Task: estimate the r²SCAN ΔSCF on r²SCAN+rVV10 geometries result for a surface Hf atom (bonded to 6 O, and to Xe of the adsorbate; 1.2 Å below the adsorbate-free surface's top heavy atom) beside reacted XeF2 (split into Xe (on Hf) and 2 × F (on Hf)) on pristine monoclinic HfO2(-111) (surface coverage 0.76 nm⁻²) (remark: its lab check passed, but had no case like this; other products may be lower; less sure for a transition metal in a compound).
Answer: core-level Hf 4f7/2 binding-energy shift (relative to the substrate's own line) 0.19 eV, initial-state part of the Hf 4f7/2 shift (relative to the substrate's own line) 0.15 eV and final-state (screening) part of the Hf 4f7/2 shift (relative to the substrate's own line) 0.04 eV